Simulation summary

DD-RSH-CAM run on MgO3Si in C2/m, +2.4% biaxial strain parallel to (001) finished: calculated Eg (direct) = 8.727 eV [experiment: unstrained MgO3Si (enstatite, Pbca): band gap 8.8 eV (300 K, normal-incidence specular reflectance)]
HSE06 run on Br6Ge2Pb in C2/m finished: calculated Eg (direct) = 3.036 eV